Calculated properties

Compound & System & Method & Remark & Result \\
\hline
Mg/Si co-substituted wurtzite Al₀.₇₅Sc₀.₂₅N with cation-site fractions of 8.33% Mg and 8.33% Si & fully relaxed, single Al₂₈Sc₁₂Si₄Mg₄N₄₈ SQS, single domain & PBEsol & not checked against measurements & e33 2.39 C/m²; e31 -0.73 C/m²; e15 -0.30 C/m²; effective e31 of a clamped film -2.11 C/m² \\
α-cristobalite SiO₂(101) surface with 4.9 single silanol groups per nm² & C atom (in a molecule with no bond to the surface; bonded to 3 H and C; C-C 1.52 Å) of intact adsorbed Hf(NEtMe)4, adsorbed at a surface density of 0.61 × 10¹⁴ per cm² & PBEsol ΔSCF on r2SCAN+rVV10 geometries & not checked against measurements; at best metastable, as a reacted form is lower & C 1s binding energy shift relative to C bonded to 3 H and one C in gas-phase Hf(NEtMe)4 0.26 eV \\
isolated slab of 3 cation layers cleaved from bulk Fm-3m fluorite CeO₂ parallel to (110) & clean surface & PBEsol on r2SCAN+rVV10 geometries & not checked against measurements & surface energy γ (mean of both faces) 1.23 J m⁻²; energy relative to the bulk cubic (fluorite, Fm-3m) phase 1067.3 meV per cation; magnitude of the vacuum potential step across the slab 0.00 eV \\
H₂S* on rutile TiO₂(110) chlorinated with 2.6 on-top and 2.6 bridging Cl per nm² & 0.87 intact molecules per nm² & HSE06-D3//r2SCAN+rVV10 & not checked against measurements; depends on the slab's thickness & adsorption energy (negative if bound) -1.02 eV \\